Simulation summary

low quartz (SiO₂), F_O–Mg_Si center, charge 0, spin 1/2, about C1 symmetry, nucleus: O with 2 Si at 1.60 to 1.62 Å, 2.56 Å from the atom with the most spin / HSE06 (remark: HSE06, which gave the structure, may spread the hole too far) / spin-up minus spin-down p occupation in the atom's PAW sphere 0.034 electrons